Simulation summary

Ga7AlAs8 in F-43m, interstitial B, an ordered alloy | DD-RSH-CAM (remark: the guest may have taken a host atom's site) | distance from the B atom to its nearest neighbour, As (charge +3) 2.10 Å
F interstitial in an amorphous In-Zn mixed oxide (In:Zn = 2:1 by moles of metal) | HSE06 (remark: a learned potential made the glass; not checked against measurements; a lower hop is often missed; one hop doesn't show how mobile it is) | standard deviation over sites of the lowest single-hop barrier (charge -1, F moves to another place) 0.43 eV
one Ca atom on free-standing monolayer 1H-MoS2 with three empty S columns about one ring, at the transition state for passing through | r2SCAN+rVV10 | deformation energy of the sheet 3.46 eV
2-atom Nb cluster on hydroxylated monoclinic HfO2(-111), with 2.3 terminal OH and 2.3 bridging OH per nm², unreacted with the surface | HSE06+D3(BJ)//r2SCAN+rVV10 (remark: the same calculation in r2SCAN+rVV10 missed its lab check; rests on an intact structure that is metastable against reacting with the surface; the heaped form may be barely stable, or a saddle) | energy of the heaped or upright form less the flat-lying form 2.06 eV
clean TiC(100) surface, ordered monolayer of the amine C12H27N (R-NH2 → RNH2*, R = dodecyl), molecules packed at 4.29 per nm², 2 to a cell | rev-vdW-DF2 (remark: not checked against measurements) | reaction energy per molecule (from the uncoated surface and the gas, negative if favourable) -1.73 eV | reaction energy per area (from the uncoated surface and the gas, negative if favourable) -7.4 eV/nm² | work function of the uncoated surface 4.71 eV
gaseous Co(CO)(NO)(thf), name: carbonyl(nitrosyl)(tetrahydrofuran)cobalt | r2SCAN-D4//ωB97X-D3(BJ) (remark: not checked against measurements; not a one-electron transition, so may not be a spectrum's first strong band) | anion vertical detachment energy (the anion is in loosely held pieces) 2.28 eV
reaction in water of the HF2⁻ anion with the silicon nitride model compound Si(NH2)3-NH2 to break the Si–N bond, 4 additional explicit waters, etchant concentration 1 mol/L, associative mechanism, alternative to the lowest-energy path located | ωB97M-V/SMD//B3LYP-D4 (remark: this method missed its lab check; ωB97M-V's Si-N barriers are far below those from measured etch rates) | Gibbs energy barrier at 25 °C (largest rise from the reactants or any minimum reached first) 32.1 kJ/mol
reaction Ir(hfac)(CO)2* → Ir(CO)2* + hfac* on Ir(211) precovered with 7.7 NH per nm², 1.82 nm² cell, hfac: hexafluoroacetylacetonate | harmonic transition-state theory on r2SCAN+rVV10//rev-vdW-DF2 (remark: the same calculation in rev-vdW-DF2 missed its lab check on clean surfaces' barriers; the barrier may be far too high, as the path may not begin at the reactant's lowest pose; DFT didn't follow the whole path; may be too fast, as any rise to the separated fragments isn't counted) | log10 of the reaction probability per collision from the gas (300 °C, if the layer doesn't block it) 0.0
freestanding (001)-oriented ZrO2 thin film 6 cation layers thick, cut from the ferroelectric orthorhombic Pca2_1 phase, polar axis c, 1×2 cell, with 2 × (OH⁻ added on the positive face and H⁺ added on the negative face), doped with 1 N for O and 1 F for O per 53 Å² cell, dopants in the outermost cation layer at the polarization's positive face | LDA on r2SCAN+rVV10 geometries (remark: not checked against measurements; includes a lasting rearrangement of the host) | solution energy (taking up HF and NH3 and giving off H2O) 0.260 eV per N
a single Ru adatom on Cu(100) with Co in a quarter of its top layer | r2SCAN+rVV10 (remark: not checked against measurements; the added element's arrangement is assumed) | barrier for exchange with a surface atom 0.805 eV
amorphous In-Ga-Zn-O (In:Ga:Zn = 3:2:1), O atom (bonded to 4 In at 2.13 to 2.28 Å), melt-quench model no. 3, without defects | r2SCAN (remark: such values missed their lab check; a learned potential made the glass) | quadrupole coupling C_Q of ¹⁷O 1.79 MHz | field-gradient asymmetry η 0.54
the gas-phase abstraction ReF6 + CH3 → ReF5 + CH3F | PW6B95-D3(BJ)//ωB97X-D3(BJ) (remark: the same calculation in ωB97M-V missed its lab check on activation energies; strong spin-orbit coupling is left out) | activation enthalpy at 298 K (from separated reactants, triplet path) -16.0 kJ/mol
Li atom adsorbed on the surface of a freestanding 1T-HfS2 monolayer | r2SCAN+rVV10 (remark: depends on the cell's size; not checked against measurements) | binding energy of the free neutral atom to the sheet (positive if bound) 2.86 eV
tantalum mononitride in P-62m, iodine trapped by the nitrogen vacancy, I coordinated by 5 Ta and 6 N, vacancy formation energy included, I from HI releasing H2, removed N referenced to elemental N | PBEsol on rescaled r2SCAN geometries (remark: not checked against measurements; the small cell strains the trapped impurity, raising its energy) | solution energy (without zero-point energy) 12.37 eV | solution energy (with zero-point energy from r2SCAN) 12.40 eV
GaP (F-43m) with Si on 3.12% of the Ga sites (7.7×10²⁰ cm⁻³), periodic array of neutral dopants, at the undoped r2SCAN lattice, no spin-orbit coupling | r2SCAN (remark: not checked against measurements) | band velocity relative to the undoped band's (corrected for the array's band folding, at the Fermi surface) 0.95 | spectral weight kept by the unfolded band (at the Fermi surface) 82 % | share of the band on Si (at the Fermi surface) 5.1 % | share of the band on the replaced atom before doping (at the Fermi surface) 1.9 %
the reaction Co(tmeda)Cl2* → Co(tmeda)Cl* + Cl* on Co/Si-terminated CoSi2(110), tmeda: tetramethylethylenediamine | RPBE//rev-vdW-DF2 | activation barrier from the adsorbed reactant 0.04 eV | energy of the transition state relative to the gas-phase reactant -0.03 eV
alpha-TeO2 in P41212, Sr on Te's site | r2SCAN | Bader charge of the Sr atom (defect charge 0) 1.68 e | Bader charge of the Sr atom (defect charge -2) 1.65 e
rutile titania in P42/mnm, point defect Pd(Ti), charge +1, spin 1/2, about C1 symmetry, nucleus: O with 1 Pd at 1.94 Å and 2 Ti at 2.16 to 2.19 Å, with the most spin | HSE06 (remark: a lower, rearranged state exists) | principal ¹⁷O hyperfine value (smallest in size) 63.9 MHz | principal ¹⁷O hyperfine value (middle in size) 74.8 MHz | principal ¹⁷O hyperfine value (largest in size) -301 MHz | core-polarization part of the isotropic ¹⁷O hyperfine coupling 110 MHz
additional Ar atom in a-TiSi, mean across simulation boxes, uncorrected for zero-point motion | RPBE on rescaled r2SCAN geometries (remark: not checked against measurements; a site's energy may be too low, if the glass itself settled; a most stable site has a host atom moved to another place, and a lower one may have been missed; the chain of hops may not join up in DFT; for H in metallic glasses such barriers are mostly above the measured ones; a learned potential made the glass) | activation energy of diffusion 3.03 eV
amorphous In-Ga oxide (In:Ga = 2:1), O atom (bonded to 2 In and 1 Ga; 2.53 Å from the defect) at interstitial H (charge -1; as a hydroxyl; nearest metals Ga at 2.4 Å, In at 2.7 Å, In at 2.8 Å, Ga at 2.8 Å and In at 3.0 Å) | r2SCAN (remark: not checked against measurements; a learned potential made the glass; it may ionize in a larger cell; metals trap two of the electrons, and in HSE06 such forms are almost never as stable as charge +1; without the cell's charged background, about 0.2 eV higher per unit of positive charge; with the core hole its sign may differ) | initial-state O 1s binding-energy shift (relative to its element's mean in the defect-free film) -0.18 eV | initial-state O 1s binding-energy shift (relative to the same atom without the defect) -0.22 eV
zinc-blende GaP in F-43m, N on P's site next to S on P's site, charge +1, Cs symmetry | PBEsol at r2SCAN's lattice | mean distance from N to 4 Ga neighbours (for the defect's N, 64-site cell, one k-point) 2.060 Å
amorphous Ga-Zn oxide (Ga:Zn = 5:1), O atom (bonded to 2 Ga; 3.95 Å from the defect) at an O vacancy (charge +2; the missing O was bonded to 3 Ga and 1 Zn; nearest metals Zn at 2.3 Å, Ga at 2.4 Å, Ga at 2.5 Å, Ga at 2.6 Å and Ga at 3.2 Å) | r2SCAN (remark: such values missed their lab check; a learned potential made the glass; includes a lasting rearrangement of the glass; the sign means little, as η is near 1) | quadrupole coupling C_Q of ¹⁷O 5.18 MHz | field-gradient asymmetry η 0.95
sandwich of non-crystalline SiO2 between TaN(001) slabs (oxygen content raised by 4.0 atoms per nm²), added O atom (bonded to 5 Ta at 2.18 to 2.59 Å; in the electrode's outer plane) at O on N's site (in the electrode's outer plane) in a stack | PBEsol ΔSCF on r2SCAN geometries (remark: atoms' shifts narrowly missed their lab check; one small model of the interface; the oxide's binding energies are probably too high) | core-level O 1s binding energy (from the Fermi level, calibrated to one measured line) 531.29 eV
MoN in Pnma, interstitial S, another low site, S takes a site of N and pushes that atom out, S next to 6 Mo and 6 N, host N displaced off the lattice sites, 0.06 Å from the nearest ideal N site | r2SCAN+rVV10 on rescaled r2SCAN geometries (remark: not checked against measurements; the small cell strains the interstitial, raising its energy) | relative energy (above r2SCAN's most stable site, which has S next to 6 Mo and 7 N, host N displaced off the lattice sites; without zero-point energy) 0.05 eV
amorphous In-Ga-Zn-O (In:Ga:Zn = 5:1:3), In atom (bonded to 6 O; 3.70 Å from the defect) at interstitial H (charge -1; as H on metal; nearest metals In at 1.8 Å, In at 1.9 Å, Zn at 2.8 Å, Ga at 2.9 Å and Zn at 3.2 Å) | LAK on r2SCAN geometries (remark: such values missed their lab check, which had only other elements; a learned potential made the glass; usually not the lowest form at this charge) | quadrupole coupling C_Q of ¹¹⁵In -150 MHz
gas-phase dissociative ionization e⁻ + ScCl2(OtBu) → ScCl2 + OtBu⁺ (rearranged) + 2 e⁻ | CCSD(T)//ωB97X-D3(BJ) (remark: not checked against measurements) | thermochemical threshold energy at 0 K 11.62 eV
Al(CH3)ClF* → Al(CH3)F* + Cl* on Al/Ru-terminated RuAl(110) | rev-vdW-DF2 (remark: this method puts whole depositions too far uphill) | reaction energy (each species adsorbed separately) 0.01 eV
Si(100)-(2×1), with one Cl on each dimer atom, one impact of a neutral 75 eV Ar atom, incident along the normal, aimed at a point 0.1 Å from the highest Si atom, on a line that passes 0.75 Å from Cl 1.9 Å above the top and 0.10 Å from Si at the top, slab at 0 K, at the moment of the greatest force on the projectile | r2SCAN+rVV10 on r2SCAN geometries (remark: not checked against measurements; one trajectory, not a mean) | potential energy (relative to the slab at rest and the projectile far away) 26.00 eV
Au adatom on Ag(110) | transition-state theory on PBEsol with r2SCAN+rVV10's prefactor (remark: the same calculation in r2SCAN+rVV10 missed its lab check on barriers; the prefactor is assumed, and may be tenfold off) | rate per path of exchange with a surface atom (25 °C) 5.2e+06 s⁻¹ | rate per path of exchange with a surface atom (100 °C) 6.4e+07 s⁻¹ | rate per path of exchange with a surface atom (250 °C) 1.1e+09 s⁻¹ | rate per path of exchange with a surface atom (400 °C) 5.6e+09 s⁻¹
gaseous B(SH)2, name: bis(sulfanyl)boron | G0W0@ωB97X-D3(BJ)//ωB97X-D3(BJ) (remark: not checked against measurements) | binding energy of occupied level 7 (counted from the highest, with levels of like energy grouped) 14.1 eV | binding energy of occupied level 8 (counted from the highest, with levels of like energy grouped) 14.4 eV | binding energy of occupied level 9 (counted from the highest, with levels of like energy grouped) 16.6 eV | binding energy of occupied level 10 (counted from the highest, with levels of like energy grouped) 16.9 eV | binding energy of occupied level 11 (counted from the highest, with levels of like energy grouped) 23.0 eV | binding energy of occupied level 12 (counted from the highest, with levels of like energy grouped) 23.8 eV
InGaZnO4 (space group R3m) doped with 1.4×10²¹ cm⁻³ Sb on 11.1% of the Ga sites, crystalline, separate Ga and Zn layers, periodic dopants (q = 0, site sym. m), undoped r2SCAN cell, w/o SOC | TASK on r2SCAN geometries (remark: not checked against measurements; another form is close in energy, and other methods may prefer it; one dopant per cell can't show mixed charge states) | number of free carriers per dopant in the host's bands 0.00
AlCpI adsorbed on Al-terminated NiAl(100) | RPBE//rev-vdW-DF2 (remark: the same calculation in rev-vdW-DF2 missed its lab check; an adsorbate's ring lies on the surface, and has nearly left its metal; some starts fell apart, so it may be short-lived) | formation energy (against Al(s), CH4(g), HI(g) and H2(g)) 4.35 eV